DFT results

r²SCAN with HSE06 band edges run on copper zinc aluminum selenide (CuZn2AlSe4) (I-42m), selenium-site vacancy (V_Se) finished: ZPL position for hole capture by a center of charge -1 = 1.76 eV, Franck-Condon shift dFC for capture of a hole by a center of charge -1 = 0.41 eV, ⟨ħω⟩ (h⁺ capture, initial q = -1) = 19 meV, Huang–Rhys factor (lower bound) for hole capture in the -1 charge state = 21.2, classical barrier for nonradiative hole capture in charge state -1 = 1.12 eV, photoluminescence peak energy for radiative recombination of a valence-band hole with the defect in charge state -1 = 1.35 eV
HSE06 run on hexagonal lanthanum oxide (P-3m1), interstitial cobalt (Co_i) diffusion, neutral, unpaired electrons: 1 finished: E_mig within the (0 0 1) plane = 0.70 eV
HSE06 run on o-hafnium oxide (Pca2_1), aluminum–yttrium defect pair (Al_Hf–Y_Hf) finished: E_bind (positive means attraction) for Al_Hf^× + Y_Hf^× → (Al_Hf–Y_Hf)^× = 1.34 eV, E_bind (positive means attraction) for Al_Hf′ + Y_Hf′ → (Al_Hf–Y_Hf)′′ = -0.01 eV
r²SCAN with HSE06 band edges run on aluminum nitride (P4_2/mnm), nitrogen on the aluminum site (N_Al), growth conditions most conducive to defect formation finished: formation energy in the -4 charge state with the Fermi level at the valence band maximum = 23.33 eV
r²SCAN+rVV10 run on Ga2AlSb3 (I-4m2), (116) surface, ending in Ga2AlSb3 over Ga2AlSb3 finished: surface energy σ = 0.72 J/m2
r²SCAN with HSE06 band edges run on LiTa3O8 (C2/c), Ta vacancy, site 8f at 0.24 0.09 0.75 finished: no. of unpaired e⁻ (charge -5) = 0.00
HSE06 run on magnesium silicide (Fm-3m), gadolinium substitutional on magnesium (Gd_Mg) (remark: further charges may be stable; 4f levels left out) finished: (+/0) charge transition level above the VBM = 0.56 eV, (+/0) charge transition level below the CBM = 0.00 eV
HSE06 run on Li2Pt(IO3)6 (P3), platinum on the lithium site (Pt_Li), on the 1b lattice site, (x, y, z) = (1/3, 2/3, 0.45) (remark: further charges may be stable) finished: (3+/2+) charge transition level above the VBM = 1.29 eV, (3+/2+) charge transition level below the CBM = 2.25 eV, (2+/+) charge transition level above the VBM = 1.48 eV, (2+/+) charge transition level below the CBM = 2.05 eV